rVV10 gives FeV2TeSe5 (space group Cm, monoclinic) (on the lattice of FeV2TeS5) a magnetic moment of 0.21 μB per atom.
LDA predicts that TiNbCo3Al3 (space group Pmm2) has a magnetic moment of 0.14 μB per atom.
HSE06 predicts that MnBr2Cl (space group Ama2) has a magnetic moment of 1.00 μB per atom.
PBEsol predicts that Co2Ir3Al4 (space group Pmmm, orthorhombic) has a magnetic moment of 0.39 μB per atom.
PBEsol gives Co4PtCu (space group Pmm2, orthorhombic) a magnetic moment of 1.16 μB per atom.
PBEsol predicts that IrCo4Ag (space group P3m1, trigonal) has a magnetic moment of 1.14 μB per atom.
r2SCAN gives TiNiSi2 (space group Pmmm, orthorhombic) (on the lattice of TiPtSi2) a magnetic moment of 0.00 μB per atom.
HSE06 gives CdMn3Se2Te2 (space group R3m, rhombohedral) (at 0.5 GPa) (remark: not the ground state) a magnetic moment of 1.88 μB per atom.
PBEsol+SOC predicts that FeCo3 (space group Pm-3m, cubic) has a magnetic moment of 1.79 μB per atom.
vdW-DF2 predicts that TiMoCo3Pt3 (space group P-4m2) has a magnetic moment of 0.36 μB per atom.
HSE06 predicts that BaCo2Ge (space group P63/mmc) (at 6 GPa) (remark: doubtful) has a magnetic moment of 0.90 μB per atom.
r2SCAN predicts that TiV2Ta3Ge3 (space group Amm2) (+6.75% shear strain between [001] and [100]) has a magnetic moment of 0.35 μB per atom.
LDA (VWN) gives Co4Pt3 (space group I4/mmm, tetragonal) a magnetic moment of 1.12 μB per atom.
LDA gives Fe2Rh4InGa (space group P4/mmm, tetragonal) a magnetic moment of 1.02 μB per atom.
PBEsol gives WPt2Co (space group Cmcm, orthorhombic) (on the lattice of WRh2Co) a magnetic moment of 0.08 μB per atom.
MGGAC predicts that Mn3GeSn2 (space group P6/mmm, hexagonal) (spins ferromagnetic) has a magnetic moment of 1.54 μB per atom.
PBEsol+SOC gives BaLaFe2O6 (space group P4/mmm) a magnetic moment of 0.67 μB per atom.
PBEsol+SOC predicts that LaCo2Zn2 (space group I4/mmm, tetragonal) (on the lattice of LaPt2Zn2) has a magnetic moment of 0.35 μB per atom.
TM predicts that NbMnRuGa (space group F-43m) (-1.5% biaxial strain in the (001) plane) has a magnetic moment of 0.23 μB per atom.
PBEsol+U gives Ni2GeO4 (space group Fd-3m) a magnetic moment of 0.57 μB per atom.
r2SCAN gives Mo4Fe (space group I4/m, tetragonal) a magnetic moment of 0.54 μB per atom.
TPSS gives Mo2CrRhN (space group P4/mmm, tetragonal) a magnetic moment of 0.23 μB per atom.
WC predicts that Ca3Fe2O5Br2 (space group I4/mmm, tetragonal) has a magnetic moment of 0.66 μB per atom.
PBEsol+SOC gives Fe4InGaN2 (space group P-6m2, hexagonal) a magnetic moment of 0.40 μB per atom.